According to r2SCAN ΔSCF, Au_i in 4H-SiC (4H polytype, charge -1, on the Si site with 4 C at 1.88 to 1.89 Å, atom: Au with 4 C at 2.05 to 2.49 Å and 1 Si at 2.27 Å, part of the defect) (remark: such values missed their lab check, which had only other elements; the frozen core may make Au's shifts too large) has an Au 4f XPS chemical shift vs. Au on the Si site (q = -3) of 2.15 eV, an initial-state component of the Au 4f XPS chemical shift, referenced to gold substituting for silicon in the -3 charge state of 1.89 eV and an Au 4f XPS shift due to final-state effects (referenced to gold substituting for silicon in the -3 charge state) of 0.26 eV.